First-principles data

Task: estimate the DFT (r2SCAN) result for ordered Hf0.5Ti0.5Sb0.5As0.5 (space group P63mc).
Answer: absorption cross section per particle volume (C_abs/V) for a small sphere immersed in water, 400 to 700 nm 13 μm²/μm³ and absorption cross section per particle volume (C_abs/V) for a small sphere immersed in water, 700 to 1350 nm 5.8 μm²/μm³

Task: estimate the r2SCAN+rVV10 result for GaGeS3 (space group C2/m).
Answer: number of electrons in occupied 3p states per S atom 4.5 and VBM-referenced center of mass of the occupied S 3p partial DOS -2.98 eV